First-principles data

DFT (LDA) gives Cl6 Mo1 Tl2 (Fm-3m, no. 225) a magnetization M of 0.22 μB/atom.
hybrid DFT (HSE06) gives Ga5NP4 (I-4) a calculated smallest direct gap of 2.349 eV.
DFT (LDA) gives Cl6 Cu2 Sn1 (R-3, no. 148) an elastic modulus C33 of 33.95 GPa, an elastic modulus C44 of 9.56 GPa and an isotropic Poisson ratio (VRH) of 0.310.
r²SCAN+D3(BJ)-ATM gives O6 Sc1 Sr2 Ta1 (P4/mmm, no. 123) a mean atomic volume of 13.2 A^3/atom.
r²SCAN+rVV10 predicts that RuRhAl (Cmcm) has a calculated electronic band gap of 0.00 eV.
hybrid DFT (HSE06) gives O8 Pb1 S2 Sr1 (P-3m1, no. 164) (constrained to the SrCaS2O8 lattice) (remark: without LO-TO splitting) a maximum zone-center phonon frequency (no LO-TO splitting) of 1243 cm^-1.
DFT (PBEsol) predicts that Ag1 Cs1 Li2 S4 Sn2 (Cm, no. 8) (remark: doubtful) has a conduction-band effective mass of 0.82 mₑ.
PET-OMat-S (machine-learned potential) gives Zr5Cd (Cmmm) an E_f of -0.04 eV/atom.